When a neutral Cu-on-Y antisite (12-fold site) in Y5AgCu2 (I4/mcm) (32-atom cell, from the pure elements) is calculated with HSE06 (remark: doubtful: it includes the strain energy of another functional's geometry), the formation energy is 0.63 eV.
We ran SCAN+rVV10 on a neutral vacant Ba site in BaSr2S3 (P-3m1) (24-atom cell, μi = μi(pure element)) (remark: doubtful: it includes the strain energy of another functional's geometry) and found that its formation energy is 8.11 eV.